Calculated properties

Al₃As₆Ga₂In (space group P3m1) by LDA (remark: doubtful: it includes the strain energy of another functional's geometry) → formation energy -0.35 eV atom⁻¹
Mg3Cd3HfO8 (space group C2/m) by PBEsol → formation energy -2.10 eV atom⁻¹
ordered HfS₁.₅Se₀.₅ (space group Pm) by r²SCAN+rVV10 → formation energy -1.80 eV atom⁻¹
C₂Mo₃N₂Ti (space group I4/mmm) by HSE06 (remark: doubtful: it includes the strain energy of another functional's geometry) → formation energy -0.32 eV atom⁻¹
Cs2AuBr (space group R-3m) by HSE06 → formation energy -1.11 eV atom⁻¹
AlNiW₂ (space group Pmm2) by r²SCAN+rVV10 → formation energy 0.12 eV atom⁻¹
AuBr₂K (space group P6₃/mmc) by rSCAN (remark: doubtful: it includes the strain energy of another functional's geometry) → formation energy -1.09 eV atom⁻¹
Mg2Ag2Ga2Se3S3 (space group P1) by r²SCAN+D3(BJ) → formation energy -0.90 eV atom⁻¹
DyKTe₂ (space group R3̄m) by r2SCAN → formation energy -1.61 eV atom⁻¹
Cd2Mg3S3Se2 (space group R3m) by PBEsol → formation energy -1.05 eV atom⁻¹
Cu3Ir4Pb2 (space group P-3m1) by PBEsol → formation energy 0.43 eV atom⁻¹
Ga3Al2As4Sb (space group Cm) by r²SCAN+D3(BJ) (remark: doubtful: it includes the strain energy of another functional's geometry) → formation energy -0.43 eV atom⁻¹